{"formula": "BeGa2Se4", "sg": "Pmn21", "xc": "DD-r²SCANH with spin-orbit coupling", "excess of the least direct gap over the band gap by DD-r2SCANH [eV]": 0.00}
{"formula": "perovskite barium zirconium trisulfide", "sg": "Pnma", "xc": "DD-r²SCANH with spin-orbit coupling", "excess of the least direct gap over the band gap by DD-r2SCANH [eV]": 0.00}
{"formula": "Sr3CuSbTe2", "sg": "P63/mmc", "xc": "DD-r²SCANH with spin-orbit coupling", "excess of the least direct gap over the band gap by DD-r2SCANH [eV]": 0.83}
{"formula": "Cs2PbTiO4", "sg": "R-3m", "xc": "DD-r²SCANH with spin-orbit coupling", "excess of the least direct gap over the band gap by DD-r2SCANH [eV]": 0.10}
{"formula": "K4Li3Tl2Ga3F18", "sg": "R-3m", "xc": "DD-r²SCANH with spin-orbit coupling", "excess of the least direct gap over the band gap by DD-r2SCANH [eV]": 0.05}
{"formula": "ordered BeSnAs0.5P1.5", "sg": "C2", "xc": "DD-r²SCANH with spin-orbit coupling", "excess of the least direct gap over the band gap by DD-r2SCANH [eV]": 0.18}
{"formula": "wurtzite-derived Mg2SbN3", "xc": "DD-r²SCANH with spin-orbit coupling", "excess of the least direct gap over the band gap by DD-r2SCANH [eV]": 0.00}
{"formula": "HgInGaSnP4", "sg": "I-4", "xc": "DD-r²SCANH with spin-orbit coupling", "excess of the least direct gap over the band gap by DD-r2SCANH [eV]": 0.00}